First-principles data

Calculations on MnC10O2N8H8 [P-1] with r2SCAN+rVV10 yield a ΔHf of -0.01 eV per atom.
Calculations on MnIn2VCl6 [P-1] with r2SCAN+U yield a ΔHf of -1.34 eV per atom.
Calculations on CrTi4Se8 [R-3m] with DFT (r2SCAN) yield a ΔHf of -1.21 eV per atom.
Calculations on CuAu4 [C2/m] with DFT (r2SCAN) yield a ΔHf of -0.01 eV per atom.
With r2SCAN+U, we obtain for Fe3Ge2O8 [P2_1/c] a ΔHf of -1.77 eV per atom.
With DFT (r2SCAN), we obtain for Sc3Mo4 [I4/mmm] a ΔHf of 0.04 eV per atom.
With r2SCAN+rVV10, we obtain for C13H16Ru [P-1] a ΔHf of -0.01 eV per atom.
Calculations on BiPt2O4 [I4_1/a] with DFT (r2SCAN) yield a ΔHf of -0.86 eV per atom.
Calculations on La3AcH8 [Pm-3m] with DFT (r2SCAN) yield a ΔHf of -0.72 eV per atom.
Calculations on RbInVCl6 [P-31c] with r2SCAN+U+rVV10 yield a ΔHf of -1.67 eV per atom.
With DFT (r2SCAN), we obtain for CaYSi4 [I-4m2] a ΔHf of -0.49 eV per atom.
With DFT (r2SCAN), we obtain for La2NiCu2 [C2/m] a ΔHf of -0.22 eV per atom.